{"formula": "AlMn6Si(112)", "sg": "C2/m", "xc": "r2SCAN meta-GGA", "surface energy γ [J m⁻²]": 1.7}
{"formula": "PdTl2F6", "sg": "Fm-3m", "xc": "BSE on r2SCAN", "fluorine K-edge XANES linear dichroic signal [Mb]": 0.00, "BSE depth of the lowest-energy F K-edge XAS peak below the CBM [eV]": 3.7}